Calculated properties

Calculations on a Be dopant on a Ga site complexed with a C dopant on an O site (Be_{Ga}–C_{O}) in beta-Ga₂O₃ (charge 0, spin 1/2, on the Ga site with 4 O at a mean 1.84 Å and the O site with 3 Ga at a mean 1.87 Å, about C1 symmetry, nucleus: Ga with 3 O at 1.83 to 1.89 Å and 1 C at 1.96 Å, 1.96 Å from the atom with the most spin) with r2SCAN on HSE06 geometries (remark: this charge is never the stable one; the isotropic part lacks core polarization; in a test radical the isotropic part was over 25% off the all-electron value) yield a Fermi contact term for ⁶⁹Ga of -58.9 MHz and an axial hyperfine coupling constant b of ⁶⁹Ga (with A∥ = a + 2b) of 10.8 MHz.
Calculations on H_i in a-In-Zn-O (In:Zn = 1:1) (162-atom sample no. 7, Fermi level at the conduction band minimum, against ½H2) with HISS (remark: a learned potential made the glass; the activation energy is too high, to judge by measurements) yield a formation plus migration energy for long-range diffusion, from the lowest-energy site, charge state +1 of 0.07 eV.
Calculations on a (100) superlattice of anatase TiO2 and SnO2 (3 and 1 cation planes in turn, stress-free, space group Pmma, the ideal anatase cell's axes) with PBEsol on r2SCAN+rVV10 geometries (remark: not checked against measurements) yield an a-axis Born effective charge averaged over the Ti atoms of 6.17 e, an average Born dynamical charge of Ti along b of 6.17 e, a mean titanium Born dynamical charge along c of 5.43 e, an a-axis Born effective charge averaged over the Sn atoms of 4.95 e, an average Born dynamical charge of Sn along b of 4.14 e and a mean tin Born dynamical charge along c of 4.56 e.
Calculations on Cl on O's site next to Ta on Zr's site in monoclinic ZrO2 (P21/c) (charge -1, spin 1/2, on the O site with 3 Zr at a mean 2.09 Å, about C1 symmetry, nucleus: Zr with 7 O at 2.07 to 2.30 Å, 3.39 Å from the atom with the most spin) with DD-PBE0 on HSE06 geometries (remark: hardly checked against measurements for such a metal; this charge is never the stable one; the isotropic part is numerically unsure by about 3 MHz; the isotropic part lacks core polarization) yield an isotropic component of the ⁹¹Zr hyperfine tensor of -6.87 MHz.
Calculations on the reaction Si2H6(g) → Si2H5* + H* (dissociative adsorption; Si2H5 goes to the Ge atom and H to the Si atom) at the two atoms of one dimer (bare Si and bare Ge) on clean Si₀.₅Ge₀.₅(001)-(2×1) strained to Si (−2.0%) (2.36 nm² cell) with transition-state theory on r2SCAN+rVV10 (remark: this method missed its lab check on barriers; one random arrangement of the alloy) yield a log10 of the rate constant in s⁻¹ from the adsorbed state at 800 °C of 10.1 and a log10 of the rate constant in s⁻¹ from the adsorbed state at 1000 °C of 10.3.
Calculations on the gas-phase ligand exchange PtH(CH3)(CO)2 + BH3 → PtH2(CO)2 + BH2CH3 with transition-state theory with Eckart tunneling on r2SCAN-D4//ωB97X-D3(BJ) (remark: not checked against measurements; overstated, as the saddle lies below the reactants) yield a log₁₀[k_∞(100 °C)/(cm³ molec⁻¹ s⁻¹)] of -13.3, a log₁₀[k_∞(200 °C)/(cm³ molec⁻¹ s⁻¹)] of -13.3, a log₁₀[k_∞(300 °C)/(cm³ molec⁻¹ s⁻¹)] of -13.3 and a log₁₀[k_∞(400 °C)/(cm³ molec⁻¹ s⁻¹)] of -13.3.
With r2SCAN+rVV10 on rev-vdW-DF2 geometries, we obtain for an ordered monolayer of the phosphonic acid C7H9O3P (R-PO(OH)2 → RPO3H* + H*, R = benzyl, H* on a surface anion) on pristine (101̄0) face of AlN (3.24 molecules per nm², 1 per cell) (remark: not checked against measurements; protons moved, so the layer isn't quite the equation's product) a ΔE_rxn per molecule (vs uncoated surface + gas, negative if favourable) of -7.35 eV.
With harmonic transition-state theory on optB88-vdW//rev-vdW-DF2, we obtain for the reaction Ti(N(CH3)2)2(NH)Cl2* + H* → Ti(N(CH3)2)2(NH)Cl* + HCl* on N/Ti-terminated TiN(100) (remark: the same calculation in rev-vdW-DF2 missed its lab check on barriers; the path's real top is probably higher; only an estimate, as no saddle converged; a reactant or product has no intact minimum) a log10 of the forward rate coefficient in s⁻¹ per surface site at 200 °C, for unit coverages of the reactants of -9.8, a log10 of the forward rate coefficient in s⁻¹ per surface site at 300 °C, for unit coverages of the reactants of -5.7 and a log10 of the forward rate coefficient in s⁻¹ per surface site at 400 °C, for unit coverages of the reactants of -2.8.
With DFT (r2SCAN), we obtain for the O interstitial near the Al₂O₃/4H-SiC(0001) interface (0.4 Å into the amorphous Al2O3 from interface 2, the C face, (000-1), of 4H-SiC against Al2O3, bonded to 3 Si at charge +2, bonded to 2 Al + 1 C at charge -2, Fermi level at the VBM of 4H-SiC, against O2 molecules) (remark: one site in one model; includes a wider rearrangement of the stack; the defect moves or rebonds away from this site; its depth differs with its charge; not checked against measurements) a formation energy of the +2 charge state of -4.03 eV and a formation energy of the +1 charge state of -2.43 eV.
With rev-vdW-DF2, we obtain for the band of the Ge-H stretch of GeH bonded to Ge and two Si (one mode per cell) at the reacting site after the step SiH3CH3(g) → SiH2CH3* + H* (at two bonded surface atoms (bare Ge and bare Ge)) on otherwise H-covered Si(110) (1.3 nm² cell) (remark: the product may have lower forms) a mean length of the bonds involved in the stretch of 1.558 Å.
Calculations on ReCoB (Pnma) with TASK (remark: not checked against measurements; the lattice has imaginary phonons at 295 K in one or more functionals) yield a (ρ₀λ)_a, constant mean free path of 23.0 ×10⁻¹⁶ Ω m², a ρ₀λ product along b (constant mean free path approximation) of 8.36 ×10⁻¹⁶ Ω m², a resistivity–mean free path product for transport along c, constant-λ approximation of 16.6 ×10⁻¹⁶ Ω m² and an orientation-averaged ρ₀λ figure of merit in the constant-mean-free-path approximation of 13.4 ×10⁻¹⁶ Ω m².
Calculations on the reaction Ru(dmpd)2* → Ru(CH3C(CH2)CHC(CH2)CH2)(dmpd)* + H* on Ru(10-15) precovered with 11.8 H per nm² (1.69 nm² cell, dmpd: 2,4-dimethylpentadienyl) with rev-vdW-DF2 (remark: this method missed its lab check on clean surfaces' barriers; it binds differently on the clean surface) yield a change in transition-state energy from the clean surface, with both energies relative to the gas of 2.42 eV.
With DFT (PBEsol), we obtain for nickel atoms randomly occupying aluminum lattice sites in Ni₃Al (Pm3̄m) (2.9 per 100 lattice sites, or 12% of the Al sites, begun with parallel moments) (remark: any ferromagnetism of this host is weak, and may not be real) a density of states at the Fermi level of 0.99 states/(eV atom).
With ωB97M-V//r2SCAN+rVV10 with a CCSD(T) cluster correction, we obtain for the reaction O-V(NMe2)3* + H2O + H2O → O-V(NMe2)2(OH)* + HNMe2 + H2O (co-reactant's ligand exchange; following O-H* + V(NMe2)4 → O-V(NMe2)3* + HNMe2; the grafted V is bonded to one O of the surface) on α-cristobalite SiO₂(101) with 4.9 Q3 silanols (single Si-OH) per nm² (1.63 nm² cell) (remark: r2SCAN+rVV10 missed its lab check on barriers; the reference surface isn't in its lowest form; the reference surface relaxed to a lower form) an energy barrier measured from the adsorbed state of 0.41 eV, an E_TS relative to separated reactants of -0.10 eV, an energy barrier of the reverse surface reaction, from adsorbed products of 1.02 eV and an overall energy barrier including desorption (largest rise from any state to a later one) of 1.15 eV.
With HISS + transition-state theory with r2SCAN prefactors, we obtain for V_O defect in amorphous In-Zn oxide, In/Zn = 5/1 (174-atom sample no. 3) (remark: a learned potential made the glass; not checked against measurements; corrected for the glass's own relaxation) a log10 of the defect diffusivity in cm²/s, charge +2, 100 °C of -21.4 and a log10 of the defect diffusivity in cm²/s, charge +2, 200 °C of -17.0.
Calculations on gaseous RuBr(CO)4 (name: bromotetracarbonylruthenium) with binary-encounter-Bethe (BEB) theory on G0W0 levels//ωB97X-D3(BJ) (remark: not checked against measurements) yield a total electron-impact ionization cross section at 50 eV of 19.9 Å², a total electron-impact ionization cross section at 70 eV of 21.5 Å², a total electron-impact ionization cross section at 100 eV of 21.3 Å², a total electron-impact ionization cross section at 200 eV of 17.6 Å², a total electron-impact ionization cross section at 500 eV of 10.7 Å² and a total electron-impact ionization cross section at 1000 eV of 6.58 Å².